First-principles data

CuBe (Pm-3m), in shear on (112) along [-1-11], other stresses relaxed; r2SCAN (remark: the structure may change to another form before the highest stress); shortest interatomic distance d(Cu–Cu) at the highest stress for pairs that were neighbours before straining: 2.46 Å; maximum Cu-Cu distance at maximum stress among pairs that are neighbors at zero strain: 3.20 Å; shortest interatomic distance d(Be–Be) at the highest stress for pairs that were neighbours before straining: 2.46 Å; maximum Be-Be distance at maximum stress among pairs that are neighbors at zero strain: 3.20 Å; shortest Cu–Be bond length at peak stress among bonds present in the unstrained crystal: 2.33 Å; length of the longest original Cu–Be bond at the stress maximum: 2.40 Å